DFT-HSE06 gives a carbon substitutional on oxygen (C(O)) in monoclinic ZrO2 (charge +2, spin 1, on the O site with 3 Zr at a mean 2.09 Å, about C1 symmetry, nucleus: Zr with 6 O at 2.03 to 2.19 Å and 1 C at 2.40 Å, 2.4 Å from the atom with the most spin) (remark: this charge is never the stable one; the ground state is unsure) a f-orbital spin population in the atom's PAW sphere of 0.002 electrons.

DFT-HSE06 gives the vacancy–nitrogen complex (V(O)–N(O)) in HfZrO4 (space group Pc, monoclinic) (polar orthorhombic phase, Hf and Zr in alternate (001) planes, charge 0, spin 1/2, on the O site with 1 Hf and 2 Zr at a mean 2.11 Å and the O site with 2 Hf and 2 Zr at a mean 2.19 Å, about C1 symmetry, nucleus: Zr with 6 O at 2.10 to 2.22 Å, with the most spin) a f-orbital spin population in the atom's PAW sphere of 0.001 electrons.

DFT-HSE06 gives C on Si's site next to Sb on Si's site in diamond cubic Si (space group Fd-3m) (charge 0, spin 1/2, about C3v symmetry, nucleus: Sb with 3 Si at 2.57 to 2.58 Å and 1 C at 2.58 Å, part of the defect, 2.58 Å from the atom with the most spin) a f-orbital spin population in the atom's PAW sphere of 0.002 electrons.